DFT results

With r²SCAN, we obtain for Nb3WO5 (space group Amm2) a volume of 12 Å³ per atom. With r2SCAN with the gap of HSE06, with independent particles, we obtain for ordered AlTiTa₀.₆₂₅Nb₀.₃₇₅O₆ (space group P1) a k_film(193 nm) of 1.16 and a film refractive index at 193 nm of 2.26. Calculations on SrLa₂O₄ (space group I4̄2d) with r²SCAN yield a bulk modulus of 106 GPa. Calculations on Gd2Y2O4TeF2 (space group R-3m) with Meep, on r2SCAN with the gap of HSE06 yield a wire-grid polarisation extinction ratio for 193 nm light of 35.4 dB and a wire grid polarizer transmission (193 nm) of 22 %.